Calculations on SrRuPdGe₂ (I4̄m2) with r2SCAN yield a volume of 19.4 Å³/atom.
With r2SCAN, we obtain for K₄MgH₆ (P4/mnc) a calculated band gap of 2.85 eV.
With HSE06, we obtain for PbSn(AsO₄)₂ (C2/m) a calculated band gap of 4.44 eV.
Calculations on La₂ScAlO₆ (P2₁/c) with r2SCAN yield an elastic constant (C44) of 102 GPa, an elastic constant (C55) of 106 GPa, an elastic constant (C66) of 93.0 GPa, an elastic constant (C15) of -0.6 GPa, an elastic constant (C25) of 9.7 GPa and an elastic constant (C35) of -11.4 GPa.
In the lab, Nb2O5 (phase not stated) shows an electron mass of 3 m_e (density-of-states). With r2SCAN, we obtain for diniobium pentoxide (Nb₂O₅) (P1̄) a mean electron effective mass of 2.00 m_e.
With r2SCAN, we obtain for Ti₃TaNi₁₂ (P4/mmm) a unscreened plasma energy of free electrons of 2.79 eV, a least unscreened plasma energy over polarisations of 2.56 eV, a lowest plasmon of 15.48 eV, a sunlight absorbed by an opaque piece of 38 %, a daylight through a 10 nm film of 9 % and a width of hyperbolic range of 0.00 eV.
Calculations on Fe₂Co₃ (I4/mmm) with r2SCAN yield an absorption of a small sphere in water (400 to 700 nm) of 14 μm²/μm³ and an absorption of a small sphere in water (700 to 1350 nm) of 6.0 μm²/μm³.
With r²SCAN+U, we obtain for Sr₅Ca₃Co₆Fe₂O₂₄ (P1) a net magnetic moment of 0.65 μB/atom.